Computed values

Task: estimate the RPBE result for an ordered alloy with In on 1 of 16 Mo sites in Mo (space group Im-3m) (neutral Mo15In cell of symmetry Pm-3m, in tension along [100], other stresses relaxed) (remark: not checked against measurements; earlier instabilities weren't tested).
Answer: ideal tensile strength (first maximum of the true stress) 20.3 GPa, engineering strain at the peak of the tensile stress–strain curve 11.2 % and relative change in theoretical tensile strength σ<sub>th</sub> vs. the pure host -26.0 %

Q: What does r2SCAN on HSE06 geometries give for substitutional beryllium on the silicon site paired with substitutional vanadium on the silicon site in 4H-silicon carbide (4H polytype, charge 0, spin 1/2, on the hexagonal site of Si and the quasi-cubic site of Si, about C1 symmetry, nucleus: V with 4 C at 1.85 to 1.97 Å, part of the defect, 4.45 Å from the atom with the most spin) (remark: not checked against measurements)?
A: The C<sub>Q</sub>(⁵¹V) is -3.72 MHz.

Task: estimate the ωB97M-V/SMD//B3LYP-D4 with no outer waters result for aqueous [MoO2(C3H2O4)(C3H3O4)(H2O)]⁻ (distorted octahedral, singlet, ligand bound by 3 carboxyl O, protonated at carboxyl O; ligand, in any protonation state: malonate).
Answer: Mo charge in Knizia's intrinsic atomic orbital scheme 1.87 e, IAO charge on the C<sub>3</sub>H<sub>2</sub>O<sub>4</sub> ligand -1.24 e, IAO charge on the C<sub>3</sub>H<sub>3</sub>O<sub>4</sub> ligand -0.55 e, avg. O(oxo) IAO charge -0.57 e, total IAO partial charge of the H₂O ligand 0.06 e and most positive H atomic charge (IAO) 0.425 e

Q: What does PBEsol on rescaled r2SCAN geometries give for chlorine hopping between interstitial positions in cobalt monosilicide (space group P2<sub>1</sub>3, No. 198) (remark: not checked against measurements; the small cell strains the interstitial, raising its energy; the small cell strains the saddle, raising its energy; an unconverged hop may be higher; a lower path may have been missed)?
A: The 3D migration energy barrier E<sub>m</sub> without zero-point correction is 0.66 eV and the 3D diffusion barrier with r2SCAN zero-point correction is 0.65 eV.

Task: estimate the LAK on r2SCAN geometries result for an O atom (bonded to 2 In and 2 Ga; 2.68 Å from the defect) at an O vacancy holding two H (charge 0; as two H on metals; the missing O was bonded to 3 Ga; nearest metals Ga at 2.0 Å, Ga at 2.1 Å, Ga at 2.5 Å, Ga at 3.4 Å and In at 3.5 Å) in In-Ga-O in the amorphous phase (In:Ga at. ratio 1:5) (remark: such values missed their lab check; a learned potential made the glass).
Answer: ¹⁷O NMR quadrupolar coupling parameter C_Q 2.44 MHz

Q: What does LAK on r2SCAN geometries give for an In atom (bonded to 6 O; 2.66 Å from the defect) at interstitial H (charge -1; as a hydroxyl; nearest metals Ga at 2.5 Å, In at 2.7 Å, Ga at 3.1 Å, In at 3.2 Å and Ga at 3.2 Å) in amorphous In-Ga oxide (In:Ga = 1:2) (remark: such values missed their lab check, which had only other elements; a learned potential made the glass; the structure isn't a minimum in HSE06; metals trap two of the electrons, and in HSE06 such forms are almost never as stable as charge +1; includes a lasting rearrangement of the glass)?
A: The ¹¹⁵In quadrupole coupling C_Q (eQV_zz/h) is -193 MHz.

Q: What does DFT-PBEsol give for the ledge along [-12-10] characteristic of vicinal planes tilted towards (0001) from the (10-11) face of cobalt (space group P6<sub>3</sub>/mmc, No. 194) ((30-34) vicinal slab, no reconstruction, step height 1 layer, terrace width 14.5 Å, short first interlayer spacing on the terrace, lowest-energy step-edge termination (PBEsol), minimum coordination number 7 at Co, mean for Co sites of coordination number 8 within 2.92 Å)?
A: The displacement Δz from the ideal bulk site along the outward normal of the vicinal surface is -0.04 Å, the mean signed deviation of bond lengths from their bulk values is -0.9 %, the centroid of the occupied d-projected DOS with respect to E<sub>F</sub> is -2.02 eV and the atomic magnetic moment is 1.79 Bohr magnetons.

Task: estimate the HSE06+D3(BJ) result for interstitial H near the interface of amorphous Al2O3 on SnO(001) (0.4 Å into the amorphous Al2O3 from interface 1, bonded to 1 O at charge +1, bonded to 1 Sn at charge -1) (remark: one site in one model; shallow levels aren't counted).
Answer: thermodynamically stable charge state for all Fermi levels in the SnO gap 1 e

Q: What does r2SCAN+rVV10 on rev-vdW-DF2 geometries give for an ordered monolayer of the silanetriol C4H12O3Si (O-H* + R-Si(OH)3 → O-Si(OH)2R* + H2O, R = butyl) on Si(111), with one OH on each top Si atom (3.91 molecules per nm², 2 per cell) (remark: not checked against measurements; the silanes aren't cross-linked)?
A: The SAM formation energy per molecule vs the unfunctionalized surface and gas-phase precursor (negative if exothermic) is -1.16 eV.

Task: estimate the ωB97M-V/C-PCM//B3LYP-D4 result for the breaking of the In-O bond in a cluster model of In<sub>2</sub>O<sub>3</sub>, InF<sub>2</sub>(H<sub>2</sub>O)-OIn(OH)<sub>2</sub>(H<sub>2</sub>O), on reaction with HF<sub>2</sub>⁻ in the aqueous phase (with 3 extra explicit water molecules and 1 M etchant, route where the new group first attaches to the metal) (remark: this method missed its lab check; the metal has fewer neighbors than in many solids, so may react far more easily than its film; the metal may hold too few waters; ωB97M-V's barriers on metals are below measured ones; forms with a further bridge, which can be much lower, were left out).
Answer: effective activation Gibbs energy at 25 °C (maximum rise above the lowest preceding minimum, reactants included) 51.4 kJ mol⁻¹ and decadic logarithm of the Eyring–Polanyi rate per bond in s⁻¹ at 25 °C with etchant at 1 mol dm⁻³ 3.8

Task: estimate the DFT-r2SCAN result for an O vacancy holding one H (charge 0; with one electron trapped on metals) in amorphous mixed oxide of indium, gallium and zinc in the atomic proportions 5:1:3 (remark: not checked against measurements; a learned potential made the glass; such forms are almost never the stable ones; most sites may ionize in a larger cell; some sites aren't minima in HSE06; some sites ionize in HSE06).
Answer: square root of the second central moment of the full In, Ga and H EPR hyperfine pattern (mean over 5 sites) 292.3 mT, rms width of the whole ESR spectrum from In, Ga and H hyperfine splittings (smallest of 5 sites) 66.9 mT, standard deviation σ of the entire electron paramagnetic resonance spectrum due to indium, gallium and hydrogen hyperfine splittings, largest of 5 sites 531.6 mT and standard deviation (1σ) across 5 sites of the overall rms ESR linewidth from In, Ga and H hyperfine coupling 173.3 mT

Task: estimate the PBEsol ΔSCF on HSE06 geometries result for an In atom (bonded to 5 O at 2.00 to 2.47 Å and 1 S at 2.60 Å; bonded to the added S; 0.3 Å into the amorphous SiO2 from the interface) at an O vacancy with added S (charge 0; 0.7 Å into the amorphous InGaZnO4 from the interface) in a stack of a-SiO<sub>2</sub> on a-InGaZnO<sub>4</sub> (remark: atoms' shifts narrowly missed their lab check; one small model of the interface).
Answer: In 3d BE shift vs. the same atom without the defect -0.06 eV, In 3d chemical shift due to initial-state effects, relative to the same atom in the defect-free system 0.10 eV and final-state component of the In 3d CLS vs. the same atom in the defect-free cell -0.16 eV

Q: What does DFT-HSE06 give for interstitial O near the SiO<sub>2</sub>/4H-SiC interfaces on both polar faces (model 3) (0.7 Å into the amorphous SiO2 from interface 1, the Si face, (0001), of 4H-SiC against SiO2, bonded to 1 C + 1 Si at charge +2, bonded to 2 Si at charge -2, Fermi level at the VBM of 4H-SiC, against O2 molecules) (remark: one site in one model; a charge may be bound only by the small cell; not checked against measurements)?
A: The formation energy for a defect charge of -1 is 0.01 eV.

Task: estimate the G0W0@ωB97X-D3(BJ)//ωB97X-D3(BJ) result for gaseous GeCl(OH)2 (name: chlorodihydroxogermanium) (remark: not checked against measurements).
Answer: BE of occupied level 7 (levels counted from the highest, degeneracies grouped) 13.2 eV, BE of occupied level 8 (levels counted from the highest, degeneracies grouped) 13.7 eV, BE of occupied level 9 (levels counted from the highest, degeneracies grouped) 13.9 eV, BE of occupied level 10 (levels counted from the highest, degeneracies grouped) 14.1 eV, BE of occupied level 11 (levels counted from the highest, degeneracies grouped) 15.7 eV and BE of occupied level 12 (levels counted from the highest, degeneracies grouped) 16.2 eV

Q: What does LAK ΔSCF on r2SCAN geometries give for an O atom (neighbours Ga at 1.81 Å (which has 3 O), Ga at 1.88 Å (5 O), In at 2.12 Å (5 O); 2.1 Å from the defect) at an O vacancy with one H 3.6 Å away (charge -1; as H on metal; the missing O was bonded to 1 In, 2 Ga and 1 Zn; the metals nearest to the vacant site are Ga at 1.3 Å, In at 1.7 Å, Zn at 2.7 Å, Ga at 3.1 Å and Zn at 3.3 Å) in amorphous mixed oxide of indium, gallium and zinc in the atomic proportions 2:1:3 (remark: not checked against measurements; a learned potential made the glass; metals trap two of the electrons, and in HSE06 such forms are almost never as stable as charge +1; without the cell's charged background, about 0.2 eV higher per unit of positive charge)?
A: The core-electron binding energy shift ΔCEBE of O 1s from the O mean in the defect-free film is -0.20 eV.

Q: What does RPBE give for Ru diffusion along the Σ11 (113)[1-10] symmetric tilt grain boundary in fcc Ir (remark: the same calculation in r2SCAN missed its lab check)?
A: The migration barrier of the Ru_Ir–V_Ir complex in the [1-10] direction is 1.21 eV and the migration barrier of the Ru_Ir–V_Ir complex in the [33-2] direction is 2.36 eV.